Calculated properties

crystal	space group	method	remark	PdCuSn–AuCuSn mixing energy (P4/nmm endmembers as reference) [meV/atom]
PdAuCu2Sn2	Imma	OFR2	doubtful: it includes the strain energy of another functional's geometry	3.419